DFT results

When NaLiTiCrSe4 in P2 (2 + 2 superlattice) is calculated with LAK, the spin polarization around the Fermi energy is 97.18 % and the maximum site-projected spin moment is 3.257 μ_B.
When Co2Ir2SiGe in P4mm, tetragonal (1 + 1 superlattice) is calculated with v2-sregTM, the spin polarization around the Fermi energy is -24.33 % and the maximum site-projected spin moment is 1.040 μ_B.
When NdReGe in P4/nmm is calculated with DFT (PBEsol), the spin polarization around the Fermi energy is 63.41 % and the maximum site-projected spin moment is 3.065 μ_B.
When MnVRh2 in P4/mmm (4 + 4 superlattice) is calculated with DFT (PBEsol), the spin polarization around the Fermi energy is 8.58 %.
We ran DFT (r2SCAN) on a freestanding sheet of Ga2Mn2Se5 (two layers, parallel, Se over Se) (remark: doubtful) and found that its spin polarization around the Fermi energy is 76.02 %.
We ran DFT (PBEsol) on inverse Heusler CoMn2Ge in F-43m, cubic (remark: doubtful: the average over energy may be far from the value at the Fermi level itself, and can even change the other way) and found that its spin polarization around the Fermi energy is 63.08 %.
We ran rMS-RPBEl on SnFe4Mn2Si in P4/mmm, tetragonal (1 + 1 superlattice) (remark: doubtful: the average over energy may be far from the value at the Fermi level itself, and can even change the other way) and found that its spin polarization around the Fermi energy is 87.84 %.
When SmBiO2Br2 in P4mm (1 + 1 superlattice) is calculated with rev-vdW-DF2, the spin polarization around the Fermi energy is 98.02 % and the maximum site-projected spin moment is 5.037 μ_B.